When a sulfur self-interstitial in actinium bismuth sulfide (AcBi3S6) (P21/m) is calculated with r2SCAN+rVV10 with HSE06 band edges (remark: further charges may be stable), the emission width at 300 K (electron capture at charge +3) is 0.30 eV.
When an aluminum-on-calcium antisite in calcium aluminum oxide (Ca3Al2O6) (I4/mmm) (Wyckoff position 2a (0, 0, 0)) is calculated with r2SCAN with HSE06 band edges, the emission width at 300 K (hole capture at charge 0) is 0.77 eV.